{"compound": "MoSi2", "space_group": "I4/mmm, tetragonal", "system": "germanium atoms randomly occupying silicon lattice sites, 9% of Si sites, equivalent to 5.8 per 100 total lattice sites", "method": "r2SCAN on PBEsol geometries", "approximate Mo share of the projected DOS at the Fermi level [%]": 84, "approximate Si share of the projected DOS at the Fermi level [%]": 14, "approximate Ge share of the projected DOS at the Fermi level [%]": 2}
{"compound": "Ru(0001) slab with an ordered (2×2) overlayer of O adatoms in threefold hcp positions (¼ monolayer)", "system": "C atom (in C5CrO5; bonded to O and Cr, and to 3 Ru of the surface; one of 2 alike) of reacted Cr(CO)6 (split into C5CrO5 (on Ru) and CO (on Ru)), adsorbate coverage of 0.99 per nm²", "method": "r2SCAN+rVV10", "remark": "other products may be lower", "C-O bond distance [Å]": 1.23, "C-Cr bond distance [Å]": 1.91, "shortest adsorbate–surface C–Ru distance [Å]": 2.25, "maximum C–Ru bond distance to the substrate [Å]": 2.32, "vertical distance above the highest heavy atom of the adsorbate-free surface [Å]": 0.6}